Calculated properties

Q: What does harmonic transition-state theory on optB88-vdW//rev-vdW-DF2 give for *Rh(CH$_{3}$)(CO)$_{2}$ + *H → *Rh(CO)$_{2}$ + *CH$_{4}$ on Rh(211) (remark: the same calculation in rev-vdW-DF2 missed its lab check on barriers)?
A: The 200 °C forward rate constant per site at unit coverages, log10(k/s⁻¹) is 5.5, the 300 °C forward rate constant per site at unit coverages, log10(k/s⁻¹) is 6.9, the 400 °C forward rate constant per site at unit coverages, log10(k/s⁻¹) is 7.8 and the log10 of the backward rate constant in site⁻¹ s⁻¹ at 300 °C and unit coverages is 5.8.

Q: What does harmonic transition-state theory on optB88-vdW//rev-vdW-DF2 give for the reaction Ru(EtCp)(dmpd)* + O* → Ru(CH3C(CH2)CC(CH2)CH3)(EtCp)* + OH* on Ru(10-11) (dmpd: 2,4-dimethylpentadienyl) (remark: the same calculation in rev-vdW-DF2 missed its lab check on barriers)?
A: The 200 °C forward rate constant per site at unit coverages, log10(k/s⁻¹) is -3.8, the 300 °C forward rate constant per site at unit coverages, log10(k/s⁻¹) is -0.8, the 400 °C forward rate constant per site at unit coverages, log10(k/s⁻¹) is 1.3 and the log10 of the backward rate constant in site⁻¹ s⁻¹ at 300 °C and unit coverages is -22.1.

Task: estimate the harmonic transition-state theory on r2SCAN+rVV10//rev-vdW-DF2 result for COH* → OH* + C* on Al/Ni-terminated NiAl(110) (remark: the same calculation in rev-vdW-DF2 missed its lab check on barriers).
Answer: log10 of the rate constant of the forward reaction in s⁻¹ at 200 °C 9.5, log10 of the rate constant of the forward reaction in s⁻¹ at 300 °C 10.1, log10 of the rate constant of the forward reaction in s⁻¹ at 400 °C 10.4 and log10 of the backward rate constant in site⁻¹ s⁻¹ at 300 °C and unit coverages 0.4

Q: What does harmonic transition-state theory on optB88-vdW//rev-vdW-DF2 give for TaI* dissociation to Ta* and I* on the Si-terminated TaSi$_{2}$(10$\bar{1}$2) surface (remark: the same calculation in rev-vdW-DF2 missed its lab check on barriers; the surface itself rearranges)?
A: The log10 of the rate constant of the forward reaction in s⁻¹ at 200 °C is -3.2, the log10 of the rate constant of the forward reaction in s⁻¹ at 300 °C is -0.5, the log10 of the rate constant of the forward reaction in s⁻¹ at 400 °C is 1.4 and the log10 of the backward rate constant in site⁻¹ s⁻¹ at 300 °C and unit coverages is 8.7.

Task: estimate the harmonic transition-state theory on rev-vdW-DF2 result for the reaction Mo(EtCp)* → Mo(cyclo[C(CH2CH2)CHCHCHCH])* + H* on Mo(110) (remark: this method missed its lab check on barriers).
Answer: log10 of the rate constant of the forward reaction in s⁻¹ at 200 °C 6.6, log10 of the rate constant of the forward reaction in s⁻¹ at 300 °C 7.6, log10 of the rate constant of the forward reaction in s⁻¹ at 400 °C 8.4 and log10 of the backward rate constant in site⁻¹ s⁻¹ at 300 °C and unit coverages 3.0

Task: estimate the harmonic transition-state theory on optB88-vdW//rev-vdW-DF2 result for the surface reaction Al(CH$_{3}$)$_{3}$F* + TiF$_{3}$* → Al(CH$_{3}$)$_{2}$F* + Ti(CH$_{3}$)F$_{3}$* on the Al-terminated γ-TiAl(110) surface (remark: the same calculation in rev-vdW-DF2 missed its lab check on barriers; a lower minimum lies just before the saddle).
Answer: 200 °C forward rate constant per site at unit coverages, log10(k/s⁻¹) 6.6, 300 °C forward rate constant per site at unit coverages, log10(k/s⁻¹) 7.7 and 400 °C forward rate constant per site at unit coverages, log10(k/s⁻¹) 8.5

Task: estimate the harmonic transition-state theory on rev-vdW-DF2 result for the reaction Ti(N(CH3)2)2(NH)* → Ti(N(CH3)2)(NH)* + N(CH3)2* on N/Ti-terminated TiN(100) (remark: this method missed its lab check on barriers).
Answer: log10 of the rate constant of the forward reaction in s⁻¹ at 200 °C -6.6, log10 of the rate constant of the forward reaction in s⁻¹ at 300 °C -3.2, log10 of the rate constant of the forward reaction in s⁻¹ at 400 °C -0.8 and log10 of the backward rate constant in site⁻¹ s⁻¹ at 300 °C and unit coverages 7.0

Task: estimate the harmonic transition-state theory on RPBE//rev-vdW-DF2 result for the reaction COH* → OH* + C* on Si-terminated PtSi(011) (axes b < a < c) (remark: the surface itself rearranges).
Answer: log10 of the rate constant of the forward reaction in s⁻¹ at 200 °C -3.3, log10 of the rate constant of the forward reaction in s⁻¹ at 300 °C -0.5 and log10 of the rate constant of the forward reaction in s⁻¹ at 400 °C 1.5